{"formula": "PbCdS2", "sg": "Fd-3m", "xc": "DFT-r2SCAN", "optical dielectric constant calculated with r2SCAN": 10.46}